Task: estimate the r2SCAN meta-GGA result for SrRhAl4Si2 (P4/mmm).
Answer: mean atomic volume 18 Å^3/atom

Task: estimate the r2SCAN+rVV10 result for WSSe (C2/m, #12).
Answer: mean atomic volume 19 Å^3/atom

Task: estimate the r2SCAN meta-GGA result for CaSb2SnO6 (R3, #146).
Answer: mean atomic volume 16 Å^3/atom

Q: What does DFT (PBEsol) give for BaMgAg2Si (I-4m2)?
A: The mean atomic volume is 23 Å^3/atom.

Task: estimate the PET-OMat-S (machine-learned potential) result for RhNiZn2 (Fm-3m, #225).
Answer: mean atomic volume 13 Å^3/atom

Q: What does r2SCAN meta-GGA give for Ta2MoGa (P4/mmm, #123)?
A: The mean atomic volume is 17 Å^3/atom.

Task: estimate the PBEsol0 result for NaCuHgSnSSe3 (P1, #1).
Answer: mean atomic volume 26 Å^3/atom

Task: estimate the DFT (PBEsol) result for Cs2AgRhCl6 (P-3m1, #164) (+1% (10-10) biaxial strain).
Answer: mean atomic volume 29 Å^3/atom

Q: What does DFT-LDA give for Al4AsSb3 (I-42m, #121)?
A: The mean atomic volume is 27 Å^3/atom.

Task: estimate the r2SCAN meta-GGA result for CsScS2 (P63/mmc, #194) ([1-100] axis strained uniaxially by -1.5%).
Answer: mean atomic volume 26 Å^3/atom

Q: What does optB88-vdW give for γ-titanium aluminide ([001] axis strained uniaxially by -2%)?
A: The mean atomic volume is 16 Å^3/atom.

Task: estimate the optB86b-vdW result for Sc4NO3 (Pm-3m, #221).
Answer: mean atomic volume 11 Å^3/atom